Calculated properties

Zn₆AgAu₈, slab model of the (0001) surface, about 11 Å thick (on the ordered crystal's own axes), with Ni for the outermost Au; r²SCAN; electronic DOS in a window of about ±0.2 eV centered on the Fermi energy: 0.458 states/eV per atom
trigonal NbTaCSe₂ (P3m1), nanosheet, 3 layers; r²SCAN+D3(BJ); electronic DOS in a window of about ±0.2 eV centered on the Fermi energy: 0.225 states/eV per atom
SnInRh₂, slab model of the (100) surface, about 9 Å thick ({110} on the underlying cubic axes), with Ga for the outermost In; vdW-DF3-opt1; electronic DOS in a window of about ±0.2 eV centered on the Fermi energy: 0.592 states/eV per atom
tetragonal Tl₂CuAgCl₆ (I4/mmm); r²SCAN+SOC; electronic DOS in a window of about ±0.2 eV centered on the Fermi energy: 0.188 states/eV per atom
HfTiMoNi (F-43m); PBEsol; electronic DOS in a window of about ±0.2 eV centered on the Fermi energy: 0.512 states/eV per atom; mean magnitude of the group velocity on the Fermi surface: 3.375 10⁵ m/s; modulus of rigidity (Hill average): 77.47 GPa; aggregate Young's modulus Y (VRH): 202.6 GPa; elastic stiffness coefficient c11: 287.6 GPa; elastic stiffness coefficient c12: 119.5 GPa
hexagonal Ga₃Rh₂RuSc₃ (P-62m), (10-10) face, 18.9 Å film; r²SCAN; electronic DOS in a window of about ±0.2 eV centered on the Fermi energy: 0.601 states/eV per atom
orthorhombic GaAu₄Hf (Cmmm), (1 0 0) face, 9.8 Å film; TASK; electronic DOS in a window of about ±0.2 eV centered on the Fermi energy: 0.384 states/eV per atom
hexagonal AgPdLa₂Ge₂ (P-6m2); r²SCAN; electronic DOS in a window of about ±0.2 eV centered on the Fermi energy: 0.527 states/eV per atom